Calculated properties

Q: What does DFT (LDA) give for a CaAg2Se2(11-20) slab [P-3m1] (4.3 Å thick film)?
A: The CBM depth below vacuum is 3.99 eV.

Task: estimate the r2SCAN+D3(BJ) result for a sheet of Zr3S2Se3Te [Cm] (2 layers).
Answer: CBM depth below vacuum 5.15 eV

Q: What does HISS+SOC give for a trirutile-type MgBi2O6(001) slab (4.9 Å thick film)?
A: The CBM depth below vacuum is 5.26 eV.

Q: What does sX-LDA give for an ultrathin sheet of platinum disulphide (PtS2) [P63mc] (4L) (remark: doubtful)?
A: The CBM depth below vacuum is 5.37 eV.